| formula | space group | system | method | remark | result |
|---|---|---|---|---|---|
| gas-phase dissociation Mo(NtBu)2Cl⁻ → Mo(NtBu)2 + Cl⁻ | - | - | ωB97M-V//ωB97X-D3(BJ) | not checked against measurements; a ground state's spin is unsure | dissociation energy at 0 K 2.93 eV |
| an adatom of In on free-standing monolayer h-BN | - | - | rev-vdW-DF2 | such values missed their lab check | (1+/0) charge transition level above the VBM 1.75 eV; (+1/0) transition level referenced to vacuum -4.22 eV |
| thermal ALD of Rh on Rh(111) from RhH(PF3)4, then NH3 | - | doses: 10 Pa for 2 s then 100 Pa for 10 s, with 5 s purges | a mean-field microkinetic model on rev-vdW-DF2 (worse than guessing on published processes) | this model missed its lab check; unlimited, CVD-like growth from an endless supply of gas, with solid Rh2P favoured; not yet steady | net Rh growth per cycle at 100 °C 0.97 atoms/nm² |
| 3C-carborundum | No. 216 | Be_Si, q = -2, defect density 1×10²⁰ cm⁻³, RTA at 300 K, without phonon-carrier scattering | r2SCAN + T-matrix and Boltzmann transport | this method missed its lab check on dopants that give free carriers; the defect's scattering is probably a little low; the change in the bonds probably reaches beyond the atoms calculated | 50% accumulation frequency of the lattice thermal conductivity 4.5 THz; phonon mean free path ℓ at which the normalised accumulated κ is 50% 780 nm |
| reaction Cu(dmap)2* → Cu(CH3N(CH3)CH2CH(CH2)O)(dmap)* + H* on Al-terminated θ-CuAl2(001) precovered with 5.5 CH3 per nm² | - | 1.83 nm² cell, dmap: 1-dimethylamino-2-propoxide | RPBE//rev-vdW-DF2 | the surface itself rearranges; the layer rearranges into a higher form than its reference, and a lower one may exist | Ea from the adsorbed reactant 1.79 eV; energy of the activated complex relative to the reactant in the gas phase 1.27 eV |
| isolated neutral Be–Kr atom pair | - | lowest-energy spin-unrestricted solution found | scalar-relativistic CCSD(T) | unlike r2SCAN's | excess of α over β electrons at an interatomic distance of 0.1 Å 0.00; excess of α over β electrons at an interatomic distance of 0.4 Å 0.00; excess of α over β electrons at an interatomic distance of 0.45 Å 0.00; excess of α over β electrons at an interatomic distance of 0.5 Å 0.00; excess of α over β electrons at an interatomic distance of 0.6 Å 0.00 |
| aqueous [Ru(NH2OH)(H2O)5]³⁺ | - | octahedral, doublet, ligand bound by 1 amine N, protonated at O on N; ligand, in any protonation state: hydroxylamine | B3LYP-D4/C-PCM with no outer waters | - | O–H bond length for the most positively charged H 0.975 Å; vibrational zero-point energy 455.4 kJ mol⁻¹; coordination number of ruthenium 6 |
| hydroxylated (101) face of α-cristobalite (SiO2) bearing 4.9 Q³ silanols per nm² | - | etch step (*O)2HfF2 + HF(g) + H2O(g) → (*O)HfF3 + *OH + H2O(g) (HF breaking the Hf-O back bond, with H2O as the proton's relay; once the site has reacted with 1 HF; Hf in place of the reacting Si atom; the site also has a dative bond to *OH), computational cell spanning 1.63 nm² in the surface plane | r2SCAN+rVV10 | - | Δμ per cell along the outward normal (final minus initial surface, any gaseous product removed) 0.10 e Å |
| amorphous In-Zn oxide (In:Zn = 1:1) | - | O atom (neighbours In at 2.06 Å (which has 5 O), In at 2.14 Å (5 O), In at 2.19 Å (6 O); 3.16 Å from the defect) at an O vacancy (charge 0; the missing O was bonded to 3 In and 1 Zn; nearest metals In at 2.0 Å, In at 2.4 Å, Zn at 2.6 Å, In at 2.8 Å and Zn at 3.4 Å) | LAK with a full core hole on r2SCAN geometries | such values missed their lab check; a learned potential made the glass | oxygen K-edge absorption threshold shift ΔE relative to the same atom in the absence of the defect -0.74 eV; O K-edge absorption centroid shift relative to the same atom without the defect 0.30 eV |
| the Σ9 (552)/(-1-12)[1-10] asymmetric tilt grain boundary in bcc Fe | - | - | r²SCAN | not checked against measurements; r2SCAN probably overstates its magnetism | reversible work of separation into plain, relaxed crystal faces 3.89 J/m^2 |
| perovskite compound SmScO3 | - | monodomain Pnma crystal, T = 0 K, strain clamped at the stress-free state, pseudocubic axes with a ≤ b ≤ c | r2SCAN+rVV10 with PBEsol's Born charges and ε∞ | not checked against measurements | large-signal permittivity along a over ±1 MV/cm 24.7; polarization change ΔP along a under an applied field of 1 MV/cm 2.10 μC cm⁻²; dielectric energy density under a field of 1 MV/cm applied along a 1.04 J/cm³ |
| OH- and NH-terminated β-Si3N4(0001) (6.0 OH/nm², 6.0 NH/nm²) | - | reaction O-H* + RuCpEt(CO)2 → O-Ru(C5H5)(CO)2* + C2H6 (RuCpEt(CO)2 = dicarbonyl(cyclopentadienyl)(ethyl)ruthenium), surface cell area 1.50 nm², p = 10 Pa | transition-state theory on HSE06-D3(BJ)//r2SCAN+rVV10 | not checked against measurements; the slab has a lower form | EA (Arrhenius) for volatile product desorption at 250 °C 0.18 eV; log10(k_des/s⁻¹) of the gaseous product at 250 °C 12.3 |
| process e⁻ + InF(NH2) → InF⁻ + NH2 (DEA, gas phase) | - | - | CCSD(T)//ωB97X-D3(BJ) | not checked against measurements | thermochemical threshold at 0 K 0.57 eV |
| isolated neutral V–Tl atom pair | - | lowest-energy state found, with respect to the isolated atoms | scalar-relativistic Hartree-Fock | not checked against measurements | E_int at R = 0.3 Å 10370.0 eV; E_int at R = 0.35 Å 6926.1 eV; E_int at R = 0.4 Å 4732.4 eV; E_int at R = 0.45 Å 3340.6 eV; E_int at R = 0.5 Å 2429.8 eV; E_int at R = 0.6 Å 1349.8 eV |
| a 5-atom Ti cluster on bare β-Mo2N(001) | - | lowest heaped or upright form | GGA-PBEsol | - | shortest intracluster Ti–Ti distance 2.46 Å; distance to the nearest surface N atom 1.92 Å; net atomic charge summed over the cluster, Bader method 2.57 e; total Hirshfeld spin moment of the cluster 0.0 μ_B; E_adh (vs. isolated cluster at its as-adsorbed geometry, positive if bound) 15.09 eV |
| fluorinated bixbyite In2O3(111), with 3.4 F per nm² | - | ligand transfer F* + SOCl2 → Cl* + SOFCl, which hands Cl to a top In atom (originally bonded to 3 O and 3 F), 1.78 nm² cell | r2SCAN+rVV10 | this method missed its lab check on barriers; a higher saddle may lie on the way; the barrier may be largely the molecule's release from another site; the product has a lower form | overall barrier height with desorption, max(Ej − Ei) for state j after state i 2.00 eV |
| loss of one N atom from adsorbed CH3C(CH3)(O)N to the Cu(111) surface, leaving CH3C(CH3)O* and N* | - | - | rev-vdW-DF2 | this method missed its lab check; the top lies below the separated reactants or products | Ea from the adsorbed reactant 0.73 eV |
| bare Mo(110) | - | reaction ZnEt2 → ZnEt* + Et* (ZnEt2 = diethylzinc) at a full inhibitor layer of (dimethylamino)trimethylsilane (bound by SiMe3(NMe2) → SiC5H14N* + ½ H2; 2.0 per nm²), less one molecule per cell,, 1.54 nm² cell, gas at 10 Pa | transition-state theory on optB88-vdW//r2SCAN+rVV10 | not checked against measurements; from a constrained structure, not a true saddle; with estimated vibrations | log10 of the net turnover frequency in s⁻¹ at 150 °C, neglecting competing reactions 4.4; log10 of the net turnover frequency in s⁻¹ at 250 °C, neglecting competing reactions 4.3; log10 of the net turnover frequency in s⁻¹ at 350 °C, neglecting competing reactions 4.3 |
| TiN(001)/monoclinic ZrO2(010)/TiN(001) capacitor | - | model's 12 O atoms bonded to two Zr and one Ti in the monoclinic ZrO2(010) in a stack | PBEsol on r2SCAN geometries | atoms' shifts narrowly missed their lab check; one small model of the interface; the stack has a lower, rebuilt form; the stack's own moments are left out; the shift's zero is unsure by a few tenths of an eV | mean O 1s binding energy shift in the initial-state approximation with respect to the average line position in monoclinic ZrO2(010) at 3 to 5.5 Å from the metal -0.21 eV; lowest initial-state O 1s XPS chemical shift, referenced to the average peak position in monoclinic ZrO2(010) between 3 and 5.5 Å from the metal -0.47 eV; max. initial-state O 1s BE shift vs. the mean line in m-ZrO2(010) 3–5.5 Å from the metal 0.17 eV |
| H–Si(100)(2×1) with one Si–H bond per dimer atom | - | band of the antisymmetric Si-Cl stretch of Cl bonded to Si (one mode per cell) at the reacting site after the step Si-H* + Si(nPr)Cl3 → Si-Si(nPr)Cl2* + HCl, cell covering 1.2 square nanometres | GGA-PBEsol | the product may have lower forms | harmonic normal-mode frequency 537 1/cm |
| wurtzite zinc(II) oxide | No. 186 | Al_i | HSE | this charge state isn't settled | nearest-neighbour Al–O distance, charge state +3 1.75 Å |
| solid Ba(C13H22N)2 (C13H22N has SMILES Cc1c(C)c(CCN(C)C)[c-](C)c1C) | - | molecular solid, R-3c, 6 f.u. per primitive cell | rev-vdW-DF2 | - | ρ 1.346 g/cm³; lattice constant a 16.931 Å; lattice constant c 46.686 Å |
| La3Sn5 | No. 63 | after r2SCAN structural relaxation, unit cell with b < a < c | r2SCAN + spin-orbit coupling | - | Fermi velocity averaged over the Fermi surface 3.14 ×10⁵ m/s |
| clean (111) facet of Pt | - | reaction Ru(chd)(CO)3 → Ru(chd)(CO)2* + CO* (Ru(chd)(CO)3 = tricarbonyl(1,3-cyclohexadiene)ruthenium), cell footprint 1.07 nm² | optB88-vdW//r2SCAN+rVV10 | r2SCAN+rVV10 missed its lab check on barriers; a lower path may exist; its electronic state is in doubt | ETS relative to the separated reactants -2.68 eV |